[r2SCAN+rVV10] AgAlSe2(101)/AgGaSe2(101): separation work = 1.07 J m-2, shortest interatomic distance across the interface = 2.39 angstrom, dipole at the interface = 0.27 eV